Task: estimate the r²SCAN+D4 result for CdI2-type zirconium(IV) telluride.
Answer: mean atomic volume 31.5 Å3/atom